First-principles data

According to rev-vdW-DF2, Ge2SbGaTe5 [No. 156] (-0.75% biaxial strain in the (0001) plane) has a DOS within ~0.2 eV of EF of 0.324 states/eV per atom.
According to DFT-PBEsol, HfTi2Si3 [No. 65] (at 8 GPa) (remark: doubtful) has a DOS within ~0.2 eV of EF of 0.474 states/eV per atom.
According to PW91, a 2D form of NiO (+1% biaxial strain in its plane) has a DOS within ~0.2 eV of EF of 0.662 states/eV per atom, a near-EF spin polarization of -48.41 % and a largest local spin magnetic moment μ_spin of 0.977 Bohr magnetons.
According to PBE+D3(BJ), TiReS3Te [No. 156] has a DOS within ~0.2 eV of EF of 0.812 states/eV per atom.
At the optB88-vdW level, TiNbAl6 [No. 65] (-0.5% uniaxial strain along [100]) shows a DOS within ~0.2 eV of EF of 0.327 states/eV per atom, a ΔE vs. the undeformed cell of 0.302 meV/atom and a uniaxial tensile stress (negative in compression) of -1.351 GPa.
According to RPBE, Zn2Cu [No. 227] has a DOS within ~0.2 eV of EF of 0.220 states/eV per atom.
At the DFT-PBEsol level, L12 TiPt3 [No. 221] (remark: doubtful) shows a DOS within ~0.2 eV of EF of 0.365 states/eV per atom and a Fermi-surface average of vF of 2.660 10⁵ m/s.
At the DFT-PBE level, ZrPt3Si3Ge [No. 6] (-2% biaxial strain in the (001) plane) shows a DOS within ~0.2 eV of EF of 0.468 states/eV per atom.